Q: What does PBE+D3(BJ) give for Nb4Se5Te3 [P3m1]?
A: The energy of formation is -0.68 eV per atom.

Task: estimate the r²SCANh result for Y4Sb2S3 [P-43m].
Answer: theoretical band gap 0.59 eV